{"formula": "(0001)-oriented hexagonal close-packed Rh surface", "case": "15.2 Å thick film", "xc": "MEAM (force field)", "surface energy [J/m2]": 2.53}
{"formula": "(110)-oriented rock-salt LuSe surface", "case": "9.8 Å thick film", "xc": "LDA", "remark": "doubtful: it includes the strain energy of another functional's geometry", "surface energy [J/m2]": 1.10}
{"formula": "SrAgSeF", "sg": "P4/nmm", "case": "(100) surface, 8.4 Å film", "xc": "GGA-PBE", "surface energy [J/m2]": 0.58}
{"formula": "(100)-oriented Ga₄AlAs₄Sb surface", "sg": "No. 44", "case": "8.3 Å thick film", "xc": "PET-OMat-S (machine-learned potential)", "surface energy [J/m2]": 0.53}
{"formula": "MnIrB₄ (manganese iridium boride)", "sg": "No. 25", "case": "(110) surface, 7.3 Å thick film", "xc": "GGA-PBE", "remark": "doubtful", "surface energy [J/m2]": 1.99}
{"formula": "HfTiGe₂ (hafnium titanium germanide)", "sg": "No. 11", "case": "(010) surface, 5.7 Å thick film", "xc": "GGA-PBEsol", "surface energy [J/m2]": 1.71}
{"formula": "rock-salt SnSb", "sg": "Fm-3m", "case": "(110) surface, 12.9 Å film", "xc": "MACE-MPA-0 (machine-learned potential)", "surface energy [J/m2]": 0.28}
{"formula": "(010)-oriented Zr₂CN surface", "sg": "No. 12", "case": "6.6 Å thick film", "xc": "GGA-PBE", "surface energy [J/m2]": 2.92}
{"formula": "TiS (titanium sulfide)", "sg": "No. 187", "case": "(11-20) surface, 11.3 Å thick film", "xc": "GGA-PBEsol", "surface energy [J/m2]": 2.01}
{"formula": "(0001)-oriented ilmenite-type MgSnO₃ surface", "sg": "No. 148", "case": "4.8 Å thick film", "xc": "rigid-ion Morse (force field)", "surface energy [J/m2]": 0.92}
{"formula": "(100)-oriented SiO₂ surface", "sg": "No. 33", "case": "10.2 Å thick film", "xc": "LDA", "remark": "doubtful: it includes the strain energy of another functional's geometry", "surface energy [J/m2]": 2.27, "measured": "SiO2 (amorphous): mean surface energy = 0.259 J/m² (296 K, heat of solution)"}
{"formula": "CsInTe3", "sg": "P21/c", "case": "(010) surface, 19.9 Å film", "xc": "PET-OMat-S (machine-learned potential)", "surface energy [J/m2]": 0.07}
{"formula": "(11-20)-oriented wurtzite AlSb surface", "case": "8.7 Å thick film", "xc": "LAK", "remark": "doubtful: it includes the strain energy of another functional's geometry", "surface energy [J/m2]": 0.60}
{"formula": "(11-20)-oriented Mg₂SSe surface", "sg": "No. 160", "case": "6.1 Å thick film", "xc": "LDA", "surface energy [J/m2]": 0.66}
{"formula": "Sr-Ag-Hg compound SrAg₂Hg", "sg": "No. 63", "case": "(001) surface, 7.5 Å thick film", "xc": "GGA-PBE", "surface energy [J/m2]": 0.63}
{"formula": "CdHgZn2S4", "sg": "Cm", "case": "(010) surface, 5.9 Å film", "xc": "GGA-PBEsol", "surface energy [J/m2]": 0.36}
{"formula": "(110)-oriented zinc-blende AlP surface", "case": "5.8 Å thick film", "xc": "GGA-PBE", "remark": "doubtful: it includes the strain energy of another functional's geometry", "surface energy [J/m2]": 0.95}
{"formula": "(110)-oriented cubic AlN surface", "sg": "No. 216", "case": "9.3 Å thick film", "xc": "PBE+D3(BJ)", "remark": "doubtful: it includes the strain energy of another functional's geometry", "surface energy [J/m2]": 2.70}
{"formula": "LiFeN (lithium iron nitride)", "sg": "No. 186", "case": "(11-20) surface, 4.4 Å thick film", "xc": "GGA-PBEsol", "remark": "doubtful", "surface energy [J/m2]": 1.91}
{"formula": "NiFe", "sg": "Pmmn", "case": "(100) surface, 6.3 Å film", "xc": "LDA", "surface energy [J/m2]": 3.35}
{"formula": "(111)-oriented face-centered cubic Co surface", "case": "10.2 Å thick film", "xc": "SevenNet-l3i5 (machine-learned potential)", "surface energy [J/m2]": 2.00, "measured": "Co (Fm-3m): mean surface energy = 2.282 J/m² (high temperature, near melting point)"}
{"formula": "(11-20)-oriented CdSnPAs surface", "sg": "No. 160", "case": "6.4 Å thick film", "xc": "optB88-vdW", "surface energy [J/m2]": 0.58}
{"formula": "(010)-oriented Ni₂GeSi surface", "sg": "No. 26", "case": "17.3 Å thick film", "xc": "PET-OMat-S (machine-learned potential)", "surface energy [J/m2]": 1.78}
{"formula": "Cu2Sb-type MnAlGe", "sg": "P4/nmm", "case": "(100) surface, 7.7 Å film", "xc": "LDA", "remark": "doubtful: it includes the strain energy of another functional's geometry", "surface energy [J/m2]": 1.88}
{"formula": "In₃GaTe₄ (indium gallium telluride)", "sg": "No. 2", "case": "(010) surface, 20.9 Å thick film", "xc": "r²SCAN", "remark": "doubtful: it includes the strain energy of another functional's geometry", "surface energy [J/m2]": 0.24}
{"formula": "PtPdGe₂ (platinum palladium germanide)", "sg": "No. 31", "case": "(100) surface, 3.7 Å thick film", "xc": "MACE-MPA-0 (machine-learned potential)", "surface energy [J/m2]": 0.77}
{"formula": "TlNaF2", "sg": "R-3m", "case": "(11-20) surface, 7.0 Å film", "xc": "PET-MAD-S 1.6 (machine-learned potential)", "surface energy [J/m2]": 0.33}
{"formula": "Ta-Nb-Al compound TaNb₂Al₉", "sg": "No. 71", "case": "(001) surface, 11.5 Å thick film", "xc": "GGA-PBEsol", "surface energy [J/m2]": 2.15}
{"formula": "In2GaN3", "sg": "P3m1", "case": "(11-20) surface, 3.4 Å film", "xc": "PBE+D3(BJ)", "remark": "doubtful: it includes the strain energy of another functional's geometry", "surface energy [J/m2]": 1.36}
{"formula": "(11-20)-oriented ferroelectric LiTaO₃ surface", "sg": "No. 161", "case": "5.1 Å thick film", "xc": "PET-OMat-S (machine-learned potential)", "surface energy [J/m2]": 0.94}
{"formula": "(001)-oriented fcc Fe surface", "sg": "No. 225", "case": "14.0 Å thick film", "xc": "revPBE", "remark": "not the ground state", "surface energy [J/m2]": 1.16, "measured": "Fe (fcc, Fm-3m): mean surface energy = 2.2 J/m²"}
{"formula": "Ba-Pb compound BaPb₃", "sg": "No. 166", "case": "(0001) surface, 14.2 Å thick film", "xc": "GGA-PBE", "remark": "doubtful: it includes the strain energy of another functional's geometry", "surface energy [J/m2]": 0.34}